[r²SCAN+rVV10] α-cristobalite SiO2(101) surface with 4.9 single silanol groups per nm², band of the antisymmetric La-O stretch of OH bonded to La (one mode per cell) at the reacting site before the step La-O-H* + Hf(NMe2)4 → La-O-Hf(NMe2)3* + HNMe2 (earlier: LaCp3 binds at O-H and loses Cp as CpH, then H2O replaces the grafted group's Cp with OH, releasing CpH (twice)), 1.6 nm² surface cell (remark: such values missed their lab check in r2SCAN+rVV10; other bonds also changed, which the equation doesn't show; less sure, as it couples to atoms that were held): harmonic wavenumber = 483 cm-1, harmonic wavenumber with D in place of H = 471 cm-1